HSE06-D3(BJ)//r2SCAN+rVV10 run on fluorine-passivated α-Al2O3(0001) with 15.3 fluorine atoms per nm², ligand transfer F* + Hacac → acac* + HF, which hands acac to a top Al atom (originally bonded to 3 O and 3 F), surface area of 1.37 nm² per cell (remark: r2SCAN+rVV10 missed its lab check on barriers; a higher saddle may lie on the way; a lower path may exist; a surface atom is also pulled from its site; the product has a lower form; the saddle may be that of another motion) finished: highest overall barrier between any state and a later state, with the desorption step counted = 2.96 eV
rev-vdW-DF2 run on diffusion of subsurface O toward the Al/Sc-terminated Al3Sc(111) surface, O coverage 4.6 atoms/nm² (4 per cell), most weakly bound atom moving from its most stable subsurface site (depth ≤ 2.15 Å) to its most stable surface site, the rest staying adsorbed (remark: not checked against measurements) finished: effective barrier for the overall process, ZPE not included = 0.12 eV, ZPE(TS) − ZPE(IS) = -0.01 eV, ν0(300 °C) = 5.9e+12 s⁻¹
r2SCAN+rVV10 on rescaled rev-vdW-DF2 geometries run on inward diffusion of Si at the Ta(110) surface, 1.6 Si atoms/nm², from its most stable site on the surface to that 2.15 to 4.3 Å deep (remark: not checked against measurements; the saddle leads to a state with a displaced host atom) finished: effective barrier for the overall process, ZPE not included = 4.30 eV
RPBE//r2SCAN+rVV10 run on Rh(111) with 1.0 Cl/nm² on the terrace, etch step *RhCl2 + *Cl → RhCl3(g) (the Rh is an adatom, and takes Cl from the terrace), surface area of 0.99 nm² per cell (remark: not checked against measurements; a higher saddle may lie on the way; its electronic state is in doubt; r2SCAN+rVV10's magnetism here may be an artefact; the open-shell product is less sure) finished: highest overall barrier between any state and a later state, with the desorption step counted = 3.31 eV
rev-vdW-DF2//r2SCAN+rVV10 run on Si(111), with one H on each top Si atom, etch step (*Si)Si(OH)3 + OH(g) → *Si• + Si(OH)4(g) (OH• breaking the last Si-Si back bond; once the site has reacted with 2 H2O), 1.15 nm² cell (remark: r2SCAN+rVV10 missed its lab check on barriers; its electronic state is in doubt; no saddle was found; semilocal DFT tends to lower or remove radicals' barriers) finished: highest overall barrier between any state and a later state, with the desorption step counted = 0.41 eV
r2SCAN+rVV10 on rescaled rev-vdW-DF2 geometries run on F in-diffusion at Si-terminated CoSi2(111), 4.0 at./nm² of adsorbed F (2 per simulation cell), weakest-bound atom migrating from the shallower (≤ 2.58 Å) to the deeper (2.58–5.16 Å) subsurface region, most stable site in each, others as surface spectators (remark: not checked against measurements; the thin clean slab is slightly more stable with its upper planes slid; metastable, as a structure with a displaced host atom lies lower; a whole plane shifted sideways, so it may depend on the slab's size; a lower minimum on the outer side makes the barrier from there higher; the saddle leads to a state with a displaced host atom) finished: effective barrier for the overall process, ZPE not included = 0.67 eV
ωB97M-V//r2SCAN+rVV10 run on fluorinated (-111) surface of monoclinic HfO2 with 18.3 F atoms per nm², ligand transfer F* + AlCl(CH3)2 → Cl* + AlF(CH3)2, which hands Cl to a top Hf atom (originally bonded to 5 F and 3 O; already with 1 Cl in place of as many F), surface area of 1.31 nm² per cell (remark: r2SCAN+rVV10 missed its lab check on barriers; a lower path may exist; the ligand ends on another atom; the starting surface has a lower form; the surface is metastable, as it has a lower form) finished: highest overall barrier between any state and a later state, with the desorption step counted = 1.57 eV
BEEF-vdW on rescaled rev-vdW-DF2 geometries run on hydrogen ingress at the stepped (10-15) face of ruthenium, H coverage 1.0 atoms/nm², from the most stable surface site to the most stable subsurface site up to 2.15 Å deep finished: effective barrier for the overall process, ZPE not included = 1.24 eV